Calculated properties

gaseous Cu(CO), name: carbonylcopper by ωB97M-V//ωB97X-D3(BJ) (remark: a ground state's spin is unsure) => Cu 4s component of the MO hosting the attached electron after dissociation of the anion 97 %, r_rms of the excess-electron orbital (fragmented anion) 2.2 Å